With r2SCAN, we obtain for orthorhombic Ga₃Mg₂NdPt₃ in #38 (remark: 4f moments left out) a net magnetization of 0.00 μB/atom.

With r2SCAN, we obtain for LiV2O4 in Fd-3m a net magnetization of 0.43 μB/atom.

Calculations on Y2Co17 in P63/mmc with r2SCAN yield a net magnetization of 1.50 μB/atom. Experiment gives it a saturation moment per atom of 1.47 μB (Th2Ni17 type, 4.2 K).

With HSEsol, we obtain for MgAl2Se4 in R3m a net magnetization of 0.00 μB/atom.

With r2SCAN, we obtain for tetragonal CuRhZr₄ in #97 a net magnetization of 0.00 μB/atom.

With r²SCAN+rVV10, we obtain for cristobalite-type NOP in #24 a net magnetization of 0.00 μB/atom.

Calculations on orthorhombic B₂FeNb₂ in #55 with r2SCAN yield a net magnetization of 0.00 μB/atom.

Calculations on cubic Br₆Cs₂CuLa in #225 with HSE06 yield a net magnetization of 0.00 μB/atom.

Calculations on LiMgRhSi in F-43m with r2SCAN yield a net magnetization of 0.00 μB/atom.

With r²SCAN+U, we obtain for KMn2O3 in Cmc21 a net magnetization of 1.50 μB/atom.

With r2SCAN, we obtain for monoclinic F₅H₃K₂ in #5 a net magnetization of 0.00 μB/atom.

Calculations on orthorhombic Ge₂Ni₅Zn in #25 with r2SCAN yield a net magnetization of 0.00 μB/atom.

Calculations on orthorhombic FeLiS₂ in #33 with r2SCAN yield a net magnetization of 0.00 μB/atom.

With PBEsol, we obtain for trigonal OZr₂ in #164 a net magnetization of 0.00 μB/atom.

Calculations on orthorhombic Ni₃Si₆Y₂ in #65 with r2SCAN yield a net magnetization of 0.00 μB/atom.

With rev-vdW-DF2, we obtain for tetragonal LaRuSi₃ in #107 a net magnetization of 0.00 μB/atom.

Calculations on trigonal BiO₆OsTi in #149 with r2SCAN yield a net magnetization of 0.00 μB/atom.

Calculations on hexagonal AcPRh in #194 with r²SCAN+rVV10 yield a net magnetization of 0.00 μB/atom.

With r²SCAN+U, we obtain for Cr2VMoO8 in Imm2 a net magnetization of 0.58 μB/atom.

With PBE, we obtain for rhombohedral HoS₂Zr in #166 (remark: 4f moments left out) a net magnetization of 0.00 μB/atom.

Calculations on tetragonal AgBa₂InO₄ in #123 with r²SCAN+rVV10 yield a net magnetization of 0.00 μB/atom.

With r2SCAN, we obtain for Fe3Ni in R-3m a net magnetization of 2.27 μB/atom.

With r2SCAN, we obtain for Cs2Ga2GeAs4 in Ibam a net magnetization of 0.00 μB/atom.

With r2SCAN, we obtain for trigonal Eu₂Na₂O₅Zn in #156 (remark: the magnetic order is undecided) a net magnetization of 1.20 μB/atom.

With r²SCAN+U, we obtain for CoSnBr5F in P21 (remark: the magnetic order is undecided) a net magnetization of 0.00 μB/atom.

Calculations on triclinic Cl₇CuMo₂ in #2 with r²SCAN+rVV10 yield a net magnetization of 0.00 μB/atom.

Calculations on Hg5Al2Br8 in P-1 with r²SCAN+D4 yield a net magnetization of 0.00 μB/atom.

Calculations on tetragonal BaHg₂Zn₂ in #139 with r2SCAN yield a net magnetization of 0.00 μB/atom.

With r²SCAN+rVV10, we obtain for Y2CBr2 in P3m1 a net magnetization of 0.00 μB/atom.

Calculations on orthorhombic GaLi₃P₂ in #64 with r²SCAN+rVV10 yield a net magnetization of 0.00 μB/atom.

Calculations on tetragonal Cl₄H₂Zn₃ in #84 with r2SCAN yield a net magnetization of 0.00 μB/atom.

With r2SCAN, we obtain for tetragonal CeFe₈Ni₄ in #139 a net magnetization of 1.85 μB/atom.